{"compound": "interstitial O2 molecule in a-GaZnO with Ga:Zn = 1:1", "system": "located by a void, where at net charge 0 it sits as triplet molecular O2, one end forming a 2.33 Å Zn–O bond and the other O free of metal bonds", "method": "DD-PBE0", "remark": "a learned potential made the glass; not checked against measurements, and a related check on crystals missed; one site in one model", "E_CBM - E(-/0) [eV]": 1.97}
{"compound": "2H-MoS2", "space_group": "P63/mmc", "system": "Ce on Mo's site", "method": "DD-RSH-CAM", "remark": "less sure for a partly filled d or f shell; not checked against measurements", "E_CBM - E(2-/-) [eV]": 0.68}
{"compound": "O vacancy holding one H in amorphous In-Si oxide (In:Si = 5:1)", "system": "mean of 5 sites, each with 4 In nearest neighbours", "method": "DFT-HSE06", "remark": "a learned potential made the glass; not checked against measurements; the RPA puts such levels lower in energy; some of its traps are shallow in r2SCAN, and may ionise in a larger cell; leaves out sites that trap nothing; at some sites another trap is over 1 eV lower", "E_CBM - E(-/+) [eV]": -0.89, "depth of the ε(+1/-1) transition level below the CBM, after any downhill hop at each charge [eV]": -1.14}
{"compound": "fluorine substituting for oxygen in amorphous indium gallium zinc oxide (In:Ga:Zn = 1:3:2)", "system": "on a host O site, original nearest neighbours Ga (1.86 Å), Ga (1.89 Å) and In (2.19 Å)", "method": "HSE06 (relaxed in HSE06)", "remark": "a learned potential made the glass; not checked against measurements; one site in one model; one of its charges may have a lower form; includes a lasting rearrangement of the glass", "E_CBM - E(-/+) [eV]": -0.25}
{"compound": "F on O's site in amorphous In-Ga-Zn oxide (In:Ga:Zn = 5:1:3)", "system": "at an O site originally bonded to Ga at 1.92 Å, Zn at 2.14 Å, In at 2.26 Å, In at 2.28 Å", "method": "DD-PBE0", "remark": "a learned potential made the glass; not checked against measurements; one site in one model; one of its charges may have a lower form", "E_CBM - E(-/+) [eV]": -0.60}
{"compound": "orthorhombic disilicon dinitride oxide", "space_group": "Cmc2_1", "system": "P(i) defect", "method": "DFT-HSE06", "remark": "a lower state may be missing; the host's gap may be too narrow; this method missed its lab check", "E_CBM - E(3-/-) [eV]": 1.33}
{"compound": "fluorine substituting for oxygen in amorphous indium gallium zinc oxide (In:Ga:Zn = 10:1:1)", "system": "mean value over the sites", "method": "HSE06 (relaxed in HSE06)", "remark": "a learned potential made the glass; not checked against measurements; some sites trap no further electrons; some of its traps are shallow in r2SCAN, and may ionise in a larger cell", "E_CBM - E(-/+) [eV]": -1.07}
{"compound": "interstitial O in amorphous In-Ga-Zn oxide (In:Ga:Zn = 2:3:1)", "system": "at a site where it rests at charge 0 as a peroxide ion, with O bonded to Ga at 2.09 Å, In at 2.26 Å, In at 2.42 Å, and O bonded to In at 2.18 Å, In at 2.28 Å", "method": "DFT-r2SCAN", "remark": "a learned potential made the glass; not checked against measurements, and a related check on crystals missed; a single hole may be bound too weakly; one site in one model; includes a lasting rearrangement of the glass; a lower form of another sort isn't counted", "E_CBM - E(-/0) [eV]": 0.65, "E_CBM - E(2-/-) [eV]": 1.38, "E(-/0) - E_VBM [eV]": 1.05, "E(2-/-) - E_VBM [eV]": 0.33}
{"compound": "Cl on O's site in amorphous Ga-Zn oxide (Ga:Zn = 2:1)", "system": "at an O site originally bonded to Ga at 1.82 Å, Ga at 1.84 Å, Zn at 1.95 Å", "method": "DFT-r2SCAN", "remark": "a learned potential made the glass; not checked against measurements; one site in one model; one of its charges may have a lower form; includes a lasting rearrangement of the glass", "E_CBM - E(-/+) [eV]": -0.72}
{"compound": "oxygen vacancy in amorphous indium–tin oxide (In:Sn atomic ratio 5:1)", "system": "O site with 3 In + 1 Sn neighbours, averaged over 4 sites", "method": "DFT-HSE06", "remark": "a learned potential made the glass; not checked against measurements; the RPA puts such levels lower in energy; some of its traps are shallow in r2SCAN, and may ionise in a larger cell; leaves out sites that trap nothing; at some sites another trap is over 1 eV lower", "+2/0 transition level below the conduction band, with both charges kept at one site [eV]": -1.08}
{"compound": "interstitial O in amorphous In-Ga-Zn oxide (In:Ga:Zn = 2:1:2)", "system": "at a site where it rests at charge 0 as a peroxide ion, with O bonded to Ga at 1.97 Å, In at 2.24 Å, and O bonded to Zn at 1.98 Å, Zn at 2.00 Å, Zn at 2.43 Å", "method": "DFT-r2SCAN", "remark": "a learned potential made the glass; not checked against measurements, and a related check on crystals missed; the RPA puts such levels lower in energy; one site in one model; a lower form exists; includes a lasting rearrangement of the glass", "E_CBM - E(2-/0) [eV]": 0.63}
{"compound": "interstitial O in amorphous Ga-Zn oxide (Ga:Zn = 1:2)", "system": "at a site where it rests at charge 0 as a peroxide ion, with O bonded to Zn at 1.97 Å, Ga at 2.21 Å, Zn at 2.24 Å, and O bonded to Zn at 1.93 Å, Zn at 2.00 Å", "method": "DD-PBE0", "remark": "a learned potential made the glass; not checked against measurements, and a related check on crystals missed; a single hole may be bound too weakly; one site in one model; includes a lasting rearrangement of the glass; a lower form of another sort isn't counted", "E_CBM - E(2-/-) [eV]": 2.78, "E(2-/-) - E_VBM [eV]": 1.19}